Within r2SCAN meta-GGA, trigonal HfZrSiO6 (P3m1) (lattice parameters set to HfZrTiO6 values) is found to have a calculated energy band gap of 2.91 eV.
When unstrained AlSb (F-43m) is measured, the electron mass is 0.3 m_e (optical). Within GLLB-SC, wurtzite AlSb (P63mc) (-4.5% (0001) biaxial strain) is found to have an effective mass of electrons of 0.29 m_e.
Within DFT (PBE), rhombohedral IrRhCo2 (R-3m) is found to have an E_f of 0.06 eV/atom.
Within DFT (PBE), SnSiSe4 (C2) (-3% biaxial strain in the (010) plane) is found to have a volume of 32.2 A^3/atom.
hexagonal Li6CSe (P-6m2) (pressurized to 3 GPa) was studied in DFT (PBEsol), where its density of states within about 0.2 eV of the Fermi energy equals 0.106 states/eV per atom.
Within GFN1-xTB (tight binding), rhombohedral Ga6AlP3As4 (R3m) is found to have a bulk modulus of 62 GPa.
tetragonal LiCuZr4Sb6 (I-42m) (uniaxial [110] strain of -1%) was studied in DFT (PBEsol), where its density of states within about 0.4 eV of the Fermi energy equals 0.559 states/eV per atom and its uniaxial stress σ (positive in tension) equals -0.680 GPa.
ZnSnO3 (R32) (at 10 GPa) was studied in rigid-ion Morse (force field), where its volume equals 10.6 A^3/atom.
Within rev-vdW-DF2, hexagonal GeSb4Te7 (P-3m1) (-0.5% biaxial strain in the (0001) plane) (remark: doubtful: the gap is so narrow that the bands may be crossed or inverted) is found to have a calculated minimum direct band gap of 0.124 eV.
PdSbI (Pca21) (-3% biaxial strain in the (001) plane) was studied in PBE+D3(BJ), where its maximum distance from I to its first-shell neighbors equals 3.086 Å and its strain perpendicular to the (001) plane equals 3.920 %.
hexagonal CuAl (P-6m2) (uniaxial [0001] strain of -2.25%) was studied in rVV10 (remark: without LO-TO splitting), where its highest-frequency Γ mode without LO–TO splitting equals 325 1/cm.
Within PBE+D3(BJ), orthorhombic KLiAu2S2 (Amm2) is found to have a lowest Γ-point phonon frequency excluding acoustic modes (imaginary reported as negative) of -143.5 1/cm.
trigonal TiMoN2 (P-3m1) was studied in SevenNet-l3i5 (machine-learned potential), where its lowest Γ-point phonon frequency excluding acoustic modes (imaginary reported as negative) equals -146.3 1/cm.
Within RPBE, hexagonal AgIn (P-6m2) (uniaxial [11-20] strain of +1.5%) is found to have a volume of 22.5 A^3/atom.
YCr5Fe7 (Imm2) (-1% biaxial strain in the (001) plane) was studied in DFT (PBEsol), where its total magnetic moment per atom equals 0.49 Bohr magnetons per atom.
monoclinic Ga5AlP5As (Cm) (+0.5% (001) biaxial strain) was studied in MACE-MPA-0 (machine-learned potential), where its strain energy equals 0.425 meV/atom and its mean in-plane normal stress in the tension-positive convention equals 0.619 GPa.
hexagonal WSn2 (P6422) was studied in DFT (PBE), where its lattice parameter a equals 5.247 Å, its cell length c equals 7.523 Å, its crystallographic density Dx equals 11.70 g/cc and its ⟨dNN⟩ equals 2.924 Å.
hexagonal FeCu3Cd10 (P63/mmc) was studied in DFT (PBE), where its total magnetic moment per atom equals 0.15 Bohr magnetons per atom.
Within MACE-MPA-0 (machine-learned potential), a two-dimensional structure of AsSbSeTe2 (+1.5% in-plane biaxial strain) is found to have a lowest Γ-point phonon frequency excluding acoustic modes (imaginary reported as negative) of 47.02 1/cm.
hexagonal YPdAl was studied in DFT (PBEsol), where its volume equals 19.3 A^3/atom.
Within DFT (PBE), LiYTa (P63/mmc) is found to have a density of states within about 0.2 eV of the Fermi energy of 1.264 states/eV per atom.
Within DFT-LDA, trigonal CdZnSeTe (P3m1) (+1.5% (11-20) biaxial strain) is found to have an effective mass of electrons of 0.07 m_e.
In experiments on Ge (Fd-3m), the shear modulus is 56.4 GPa (treated as isotropic solid) and the Young's modulus is 131.1 GPa (298 K). Ge-III was studied in GFN1-xTB (tight binding), where its polycrystalline shear modulus in the Voigt-Reuss-Hill approximation equals 37.95 GPa, its VRH-averaged elastic modulus E equals 93.66 GPa, its elastic tensor component C11 equals 134.0 GPa, its elastic tensor component C12 equals 35.02 GPa and its elastic tensor component C13 equals 32.44 GPa.
tetragonal RuCo2PdSi8 (P4/mmm) was studied in DFT (PBEsol), where its calculated energy band gap equals 0.00 eV.